Simulation summary

SevenNet-l3i5 (machine-learned potential) run on AuAgZn2 (space group Fm-3m), +1.6% biaxial strain in the (001) plane finished: lowest ω_opt(Γ) (< 0 if imaginary) = 78.48 cm-1
PBE+D3(BJ) run on 1T-HfS2, +2% uniaxial deformation along [1-100] finished: lowest ω_opt(Γ) (< 0 if imaginary) = 147.1 cm-1, orientationally averaged electronic relative permittivity ε_r,∞ = 8.822, long-wavelength index of refraction (isotropic average) = 2.970; vs experimental value: unstrained HfS2 (P-3m1): electronic permittivity 6.2 (in the basal plane, infrared reflectivity), refractive index 2.49
EAM (force field) run on purple plague (Al2Au), +0.8% uniaxial deformation along [001] finished: lowest ω_opt(Γ) (< 0 if imaginary) = 166.1 cm-1
MACE-MPA-0 (machine-learned potential) run on hafnium vanadium oxide (HfVO4) (space group P-4m2, #115) finished: lowest ω_opt(Γ) (< 0 if imaginary) = -170.8 cm-1
PET-MAD-S 1.6 (machine-learned potential) run on zinc telluride (ZnTe) (space group P63mc, #186) finished: lowest ω_opt(Γ) (< 0 if imaginary) = 34.40 cm-1
PBE run on AlInNSb (space group Pmm2, #25) finished: lowest ω_opt(Γ) (< 0 if imaginary) = 77.73 cm-1
PBEsol run on strontium zirconium titanium oxide (Sr2ZrTiO6) (space group Fm-3m, #225), with the lattice vectors of Ba2ZrTiO6 finished: lowest ω_opt(Γ) (< 0 if imaginary) = -123.9 cm-1
PBEsol run on Pb3Tl2O5F2 (space group I4/mmm) finished: lowest ω_opt(Γ) (< 0 if imaginary) = -210.8 cm-1
SevenNet-l3i5 (machine-learned potential) run on Ru5Ni intermetallic (space group P-3m1, #164) finished: lowest ω_opt(Γ) (< 0 if imaginary) = 29.56 cm-1
MACE-MPA-0 (machine-learned potential) run on ZrHf2Ge3N8 (space group P1, #1) finished: lowest ω_opt(Γ) (< 0 if imaginary) = 70.57 cm-1
LDA run on graphite (C) (space group P63/mmc, #194), +3% (0001) biaxial strain, out-of-plane dimension fixed (remark: doubtful) finished: lowest ω_opt(Γ) (< 0 if imaginary) = 37.51 cm-1
PBEsol run on wurtzite ZnSe, (0001) plane strained biaxially by -0.75% finished: lowest ω_opt(Γ) (< 0 if imaginary) = 50.14 cm-1
PBE run on HfZrCN (space group P4/mmm), at 1.5 GPa finished: lowest ω_opt(Γ) (< 0 if imaginary) = 184.0 cm-1
LDA run on cesium copper selenide (CsCuSe2) (space group Cmcm, #63) finished: lowest ω_opt(Γ) (< 0 if imaginary) = -31.06 cm-1
PET-OMAD-S (machine-learned potential) run on AgCu2Sn intermetallic (space group F-43m, #216) finished: lowest ω_opt(Γ) (< 0 if imaginary) = 96.41 cm-1
PET-OMat-S (machine-learned potential) run on Al4PSb3 (space group Pmm2, #25), (001) plane strained biaxially by +2% finished: lowest ω_opt(Γ) (< 0 if imaginary) = 61.92 cm-1
MACE-MPA-0 (machine-learned potential) run on aluminum niobium oxide (AlNbO4) (space group P-4m2, #115), with the lattice vectors of ScNbO4 finished: lowest ω_opt(Γ) (< 0 if imaginary) = 11.74 cm-1
SevenNet-l3i5+D3(BJ) (machine-learned potential) run on ScLuO2Cl2 (space group P4mm, #99) (remark: doubtful: it relaxed to a cell whose proportions differ from the given one's by over 8%) finished: lowest ω_opt(Γ) (< 0 if imaginary) = 83.15 cm-1
PBE+D3(BJ) run on In8TeSSe6 (space group R3m, #160), -3% (0001) biaxial strain, out-of-plane dimension fixed finished: lowest ω_opt(Γ) (< 0 if imaginary) = 38.45 cm-1
PBEsol run on ZnGeN2 (space group P3m1), on the lattice of ZnSiN2 finished: lowest ω_opt(Γ) (< 0 if imaginary) = 103.7 cm-1
MACE-MPA-0 (machine-learned potential) run on Co3AgCuIn intermetallic (space group P3m1, #156) finished: lowest ω_opt(Γ) (< 0 if imaginary) = 68.11 cm-1
r²SCAN run on aluminum gallium oxide (Al3GaO6) (space group Cm, #8), -4.5% (010) biaxial strain, out-of-plane dimension fixed finished: lowest ω_opt(Γ) (< 0 if imaginary) = 168.5 cm-1
PBEsol run on Cd3Se2Te (space group P3m1, #156) finished: lowest ω_opt(Γ) (< 0 if imaginary) = 26.88 cm-1
PBE run on ScLiN2O7 (space group C2, #5) finished: lowest ω_opt(Γ) (< 0 if imaginary) = -407.8 cm-1, orientationally averaged electronic relative permittivity ε_r,∞ = 4.351, long-wavelength index of refraction (isotropic average) = 2.086
PET-OMat-S (machine-learned potential) run on Ga2Al3PAs4 (space group R3m, #160) finished: lowest ω_opt(Γ) (< 0 if imaginary) = 48.19 cm-1
PBEsol run on PtPd2Cd (space group C2/m) finished: lowest ω_opt(Γ) (< 0 if imaginary) = 91.89 cm-1
PBEsol run on MgZn2S3 (space group P3m1) finished: lowest ω_opt(Γ) (< 0 if imaginary) = 55.48 cm-1, orientationally averaged electronic relative permittivity ε_r,∞ = 5.373, long-wavelength index of refraction (isotropic average) = 2.318, refractive index difference n_e − n_o = -0.036
optB86b-vdW run on rhenium tin carbide (Re3SnC) (space group Pm-3m, #221) finished: lowest ω_opt(Γ) (< 0 if imaginary) = -124.6 cm-1
PBE run on TiSiO4 (space group F-43m, #216) finished: lowest ω_opt(Γ) (< 0 if imaginary) = 23.00 cm-1, orientationally averaged electronic relative permittivity ε_r,∞ = 2.600, long-wavelength index of refraction (isotropic average) = 1.612, refractive index difference n_e − n_o = 0.000
CHGNet 0.3.0 (machine-learned potential) run on WO3 (space group Pm-3m), +2% biaxial strain in the (110) plane finished: lowest ω_opt(Γ) (< 0 if imaginary) = -212.2 cm-1
PET-OMAD-S (machine-learned potential) run on TiHfSiGe (space group Pmmm, #47) finished: lowest ω_opt(Γ) (< 0 if imaginary) = 69.12 cm-1
PBE run on Al2B3N4P (space group Imm2, #44) finished: lowest ω_opt(Γ) (< 0 if imaginary) = 208.8 cm-1